With GGA-PBEsol, we obtain for W_5 supported on CH3-passivated Si(111), every top-layer Si atom capped by a single CH3 (lowest total energy among the structures sampled, no cluster-surface reaction) (remark: the same calculation in r2SCAN+rVV10 missed its lab check; the intact adatom is only metastable; rests on an intact structure that is metastable against reacting with the surface) a binding energy per atom against isolated adatoms (positive if bound) of 4.86 eV and an energy to detach one atom as an isolated adatom of 7.18 eV.
Calculations on an O atom (bonded to C, and to Zr of the surface; O-C 1.17 Å, O-surface Zr 2.43 Å; one of 2 alike) of intact adsorbed W(CO)6 on clean monoclinic ZrO2(-111) slab (adsorbed at an areal density of 0.75/nm²) with HSE06 ΔSCF on r2SCAN+rVV10 geometries (remark: its lab check passed, but had no case like this) yield a core-level O 1s binding energy (from the vacuum level of the adsorbate-free surface, calibrated to one measured line) of 537.88 eV and a core-level O 1s binding-energy shift (relative to the substrate's own line) of 2.70 eV.
With r2SCAN on HSE06 geometries, we obtain for Ir on Si's site in beta-Si3N4 [P63/m] (charge 0, spin 1/2, about Cs symmetry, nucleus: Si with 4 N at 1.71 to 1.76 Å, 2.97 Å from the atom with the most spin, mean of 2 alike) a net spin on the atom (in its Voronoi cell) of 0.006 electrons.
Calculations on wurtzite-structure AlN containing 16.7 at.% calcium and 16.7 at.% silicon relative to total cations ((0001) thin film, in-plane biaxial strain +2%, one Al32Ca8Si8N48 quasirandom supercell, homogeneous ferroelectric switching along the path through the planar h-BN-like configuration) with LDA (remark: not checked against measurements) yield a switching barrier of 319.6 meV per formula unit, an energy of the reversed state relative to the start, with the dopants left in place of -6.6 meV per formula unit and a spontaneous polarization (half the charge switched along c) of 119.1 μC/cm².